Computed values

compound; space group; system; method; remark; E_surf [J/m²]; experiment
Co; Fm-3m; (110) surface, 7.5 Å film; PET-OMat-S (machine-learned potential); -; 2.5; Co (Fm-3m): mean surface energy 2.282 J/m² (high temperature, near melting point)
(0001)-oriented ilmenite-type cadmium metastannate surface; -; 10.0 Å thick film; vdW-DF-cx; doubtful: it includes the strain energy of another functional's geometry; 0.9; -
(100)-oriented orthorhombic GePd2Si surface; Pmn2_1; 7.0 Å thick film; SevenNet-0 (machine-learned potential); -; 0.8; -
(10-10)-oriented NiAs-type IrSn surface; -; 13.8 Å thick film; DFT-r2SCAN; doubtful: it includes the strain energy of another functional's geometry; 1.3; -
(11-20)-oriented trigonal CMoTi surface; P3m1; 7.5 Å thick film; DFT (LDA); doubtful: it includes the strain energy of another functional's geometry; 3.4; -
(11-20)-oriented CuPt-type AsGa2Sb surface; -; 8.5 Å thick film; RPBE; doubtful: it includes the strain energy of another functional's geometry; 0.3; -
(100)-oriented orthorhombic copper germanium selenide surface; -; 6.0 Å thick film; PET-OMAD-S (machine-learned potential); -; 0.4; -
(010)-oriented orthorhombic As2Ga3P surface; Imm2; 6.0 Å thick film; DFT-PBE; -; 0.6; -
orthorhombic Ca2CuO3 (dicalcium cuprate); Immm; (001) surface, 12.0 Å thick film; r2SCAN+D3(BJ); doubtful: it includes the strain energy of another functional's geometry; 1.2; -
1H-CaAlSi; P-6m2; (11-20) surface, 10.5 Å film; PBE+D3; doubtful: it includes the strain energy of another functional's geometry; 1.2; -
SiC; P63/mmc; (10-10) surface, 9.9 Å film; DFT (LDA); doubtful: it includes the strain energy of another functional's geometry; 3.5; SiC (phase not stated): mean surface energy 2.8 J/m² (ceramic)
(010)-oriented monoclinic Sb4SeTe5 surface; Cm; 6.3 Å thick film; DFT-PBE; -; 0.3; -
(001)-oriented α-iron surface; -; 15.6 Å thick film; PET-OMat-S (machine-learned potential); -; 2.7; Fe (bcc, Im-3m): mean surface energy 2.1 J/m²
zinc-blende CdTe; F-43m; (110) surface, 9.2 Å film; PBEsol+D3; -; 0.4; -
(111)-oriented cubic Pt3V surface; Pm-3m; 6.8 Å thick film; MEAM (force field); -; 2.1; -
Ni3In2Sb2; Cm; (010) surface, 6.1 Å film; MACE-MPA-0 (machine-learned potential); -; 0.9; -